Q: What does LDA give for hexagonal TaReS2Se2 in P-6m2 (remark: doubtful: the smearing may have much effect on the result)?
A: The net spin moment is 0.00 μB per atom.

Q: What does PBE give for L21 NbFe2Al (under biaxial strain of -0.75% in the (001) plane)?
A: The energy difference ΔE with respect to the unstrained lattice is 2.193 meV per atom and the average in-plane stress (tensile positive) is -3.311 GPa.